BaYCo4P4 in P4/mmm; PET-OMat-S (machine-learned potential); lowest optical phonon at the zone centre (negative if imaginary) 82.81 cm⁻¹
TaW$_6$ in R$\bar{3}$, (10$\bar{1}$0) face, 6.8 Å thick film; DFT-PBEsol; work function 4.60 eV
MnFe2CoNi8 in P4/mmm, neutral Fe vacancy, 48-atom cell; DFT-r2SCAN; density of states within about 0.4 eV of the Fermi level 0.620 states/eV per atom; spin polarisation near the Fermi level -49.73 %; net spin moment of the cell 63.71 μB; largest spin moment on one atom 3.552 μB
AlO$_4$Pt in I4$_1$md, neutral Pt on the Al site (Pt$_\text{Al}$), pure-element reservoirs, 24-atom supercell; r2SCAN+SOC (remark: doubtful: it includes the strain energy of another functional's geometry); defect formation energy 6.29 eV
Co$_4$Ni$_{15}$Pt in P4/mmm; rMS-RPBEl; density of states within about 0.4 eV of the Fermi level 1.034 states/eV per atom; spin polarisation near the Fermi level -67.05 %; largest spin moment on one atom 1.926 μB
In$_2$N$_8$Sc$_3$Y$_3$ in P2/m; MACE-MPA-0 (machine-learned potential); volume 13.0 Å³/atom
ordered Hf$_{0.2}$Ti$_{0.8}$N in I4/mmm, Bi-on-Hf substitution (Bi$_\text{Hf}$), 1 of 5 replaced; MACE-MPA-0 (machine-learned potential); substitution energy 9.11 eV
In$_2$PdRh in P4/mmm, neutral Pd on the In site (Pd$_\text{In}$), pure-element reservoirs, 32-atom supercell; DFT-r2SCAN; defect formation energy 0.28 eV